Computed values

TiNb4Mo3(001) surface (Pmmm), sites: 2 | RPA, on RPBE's structures | RPA adsorption energy of CO -2.75 eV
chalcopyrite GaAlN2 | RPBE | Ead of H using RPBE -0.15 eV
HfTi2Ge (P4_2/n) | r²SCAN | modulus of rigidity 68 GPa | Young's modulus (Y) 173 GPa
Sc5Ni4Si6 (Immm), N_i | r²SCAN | binding energy for single-N insertion 0.70 eV | effective volume of one added nitrogen atom 3.4 Å^3 | net cell magnetic moment change ΔM for one added N atom 0.00 μ_B